{"compound": "nickel platinum silicide Ni2PtSi", "space_group": "P4/mmm, tetragonal", "method": "r2SCAN", "ΔH_f [eV per atom]": -0.45}